Calculated properties

Calculations on polar orthorhombic (Pca21) HfO2 with Be on 3.12% of the cation sites and compensating vacancies on 1.56% of the O sites (clamped to the polar phase's (001) plane at -2% biaxial strain, in its own lowest orientation, one quasi-random Hf31BeO63 cell) with DFT-PBEsol (remark: not checked against measurements) yield a ΔE vs. polar Pca21 film of -18.7 meV per formula unit.
Calculations on a vacuum-separated Hf₀.₅Zr₀.₅O₂ (101) slab containing 6 cation planes and constructed from the tetragonal structure (space group P42/nmc) (indexed on a 3.6 × 3.6 × 5.2 Å cell, Hf and Zr in alternate planes, with 2 H2O taken up on each face, doped with 1 Ti for Hf per 45 Å² cell, dopants in the outermost cation layer at the face with the higher vacuum level before doping) with r2SCAN+rVV10 (remark: this method missed its lab check; the doped film is only metastable with the dopants in the middle) yield an E_seg (vs. middle of the film, negative = favorable) of -0.232 eV per Ti.
With DD-r2SCAN, we obtain for a defect pair of a C dopant on an Al site and a Si dopant on an Al site in corundum (alumina) (global-minimum configuration found for each charge state) (remark: not checked against measurements) a ΔV_rel (q = +1, EF = EV) of -4.3 Å^3 and a relaxation volume of the defect with charge +1, electron chemical potential at the CBM of 3.7 Å^3.
Calculations on MoBr4 adsorbed on Si-terminated Mo3Si(110) precovered with 17.7 Mo per nm² (1.35 nm² cell) with optB88-vdW//rev-vdW-DF2 (remark: the same calculation in rev-vdW-DF2 missed its lab check on clean surfaces; an adsorbed state may be short-lived; it may split as it lands) yield a binding energy to the surface (negative if bound) of -7.30 eV.
With r2SCAN+rVV10, we obtain for an In atom (in ClHInO; bonded to O and Cl, and to 3 O of the surface) of the adsorbed product of the step O-InCl2* + H2O → O-InCl(OH)* + HCl (earlier: InCl3 monomer binds at O-H and loses Cl as HCl) on amorphous InGaZnO₄ with a surface OH density of 6.9 nm⁻² (θ = 0.86 nm⁻²) (remark: one small patch, and a learned potential made the glass; the surface is metastable, as it has a lower form; the product may have lower forms) an In-O bond distance of 2.11 angstrom, an In-Cl bond distance of 2.37 angstrom, a minimum In–O bond distance to the substrate of 2.14 angstrom, a longest In–O bond length to the surface of 2.28 angstrom and a height above the topmost non-hydrogen atom of the adsorbate-free surface of -0.7 angstrom.
With HSE06 ΔSCF on r2SCAN+rVV10 geometries, we obtain for a C atom (in a molecule with no bond to the surface; bonded to 3 H and C; one of 6 alike) of intact adsorbed W(NtBu)2(NMe2)2 on α-cristobalite SiO2(101) with 4.9 single silanols per nm² (coverage 0.61 per nm²) (remark: not checked against measurements) a core-level C 1s binding-energy shift (relative to C bonded to 3 H and C in gaseous W(NtBu)2(NMe2)2) of 0.28 eV.
Calculations on AlCl₃* → AlCl₂* + Cl* on I-precovered, Al-terminated Al₃Ta(110) (5.7 I/nm²) (periodic surface cell of 1.4 square nanometres) with rev-vdW-DF2 (remark: this method missed its lab check on clean surfaces' barriers; any barrier to entering the layer is left out) yield a transition-state energy referenced to the vapour-phase reactant of -0.54 eV.
Calculations on the (001) surface of β (C2/m) Ga2O3 (unpassivated, minimum-energy termination among those tried) with r2SCAN+rVV10 (remark: not checked against measurements) yield a γs of 1.87 J m⁻².
Calculations on an O atom (of a hydroxyl; neighbours In at 2.22 Å (which has 6 O), In at 2.24 Å (7 O), In at 2.35 Å (6 O); H at 0.984 Å; 0.98 Å from the defect) at interstitial H (charge +1; as a hydroxyl; nearest metals Ga at 2.4 Å, In at 2.6 Å, In at 2.7 Å, In at 2.9 Å and Ga at 3.1 Å) in indium gallium oxide (amorphous, 1 In per 2 Ga) with LAK ΔSCF on r2SCAN geometries (remark: a learned potential made the glass; without the cell's charged background, about 0.2 eV higher per unit of positive charge) yield a core-electron binding energy shift ΔCEBE of O 1s from the O mean in the defect-free film of 1.06 eV.
Calculations on a Ga atom (with a share of the trapped electrons; neighbours O at 1.87, 1.94, 1.95 and 2.03 Å; nearest metal Ga at 2.47 Å; 4.9 Å from the defect) at interstitial H (charge -1; as a hydroxyl; nearest metals Ga at 2.3 Å, Zn at 2.4 Å, Ga at 2.6 Å, Ga at 3.1 Å and Zn at 3.2 Å) in gallium zinc oxide (amorphous, 5 Ga per 1 Zn) with DFT (r2SCAN) (remark: a learned potential made the glass; metals trap two of the electrons) yield a change in s-orbital occupation in the atomic sphere relative to the same atom in the defect-free structure of 0.05.
Calculations on the aqueous conversion of [Cu(NH3)5(H2O)]³⁺ (octahedral, triplet) to [Cu(NH3)5]³⁺ (square pyramidal, singlet) (balancing H2O in the liquid state) with ωB97M-V/SMD//B3LYP-D4 with 12 explicit outer waters and a learned potential's vibrations (remark: not checked against measurements; unsure by about 10 kJ/mol) yield a standard Gibbs free energy change at 25 °C of 6.0 kJ/mol.
Calculations on a Zn atom (with a share of the trapped electrons; neighbours O at 1.95, 2.00 and 2.07 Å; nearest metal Ga at 2.41 Å; 4.01 Å from the defect) at interstitial H (charge -1; as a hydroxyl; nearest metals Zn at 2.2 Å, Zn at 2.4 Å, Zn at 2.4 Å, Zn at 2.5 Å and Zn at 2.6 Å) in gallium zinc oxide (amorphous, 1 Ga per 2 Zn) with DFT (r2SCAN) (remark: such values missed their lab check; a learned potential made the glass; metals trap two of the electrons, and in HSE06 such forms are almost never as stable as charge +1; includes a lasting rearrangement of the glass) yield a C_Q(⁶⁷Zn) of -17.8 MHz and a quadrupole asymmetry parameter η of 0.31.
Calculations on Pd substituted for Al at the (211) twin boundary of θ-phase CuAl₂ (Γ = 1/0.74 atoms/nm²) with DFT-PBEsol (remark: not checked against measurements) yield an E_seg,min (from a substitutional site in bulk CuAl₂, negative if bound) of -0.59 eV.
With HISS, we obtain for F on O's site in amorphous In-Zn oxide (In:Zn = 1:3) (mean over sites) (remark: a learned potential made the glass; not checked against measurements; a lower hop is often missed; one hop doesn't show how mobile it is) a lowest single-hop migration barrier of F, charge +1 of 1.71 eV.
Calculations on an O atom (bonded to 1 In, 2 Ga and 1 Zn at 1.85 to 2.25 Å) in amorphous In-Ga-Zn oxide (In:Ga:Zn = 3:2:1) (defect-free, quenched sample 4) with HSE06 on r2SCAN geometries (remark: such values missed their lab check; a learned potential made the glass) yield a ¹⁷O C_Q of -2.60 MHz.
Calculations on an O atom (bonded to 2 Ga and 1 Zn; 3.06 Å from the defect) at an O vacancy (charge 0; the missing O was bonded to 2 Ga and 1 Zn; nearest metals Ga at 1.5 Å, Ga at 1.6 Å, Zn at 2.3 Å, Zn at 3.3 Å and Ga at 3.6 Å) in gallium zinc oxide (amorphous, 1 Ga per 1 Zn) with DFT (r2SCAN) (remark: such values missed their lab check; a learned potential made the glass) yield a ¹⁷O C_Q of 4.31 MHz and a quadrupole asymmetry parameter η of 0.56.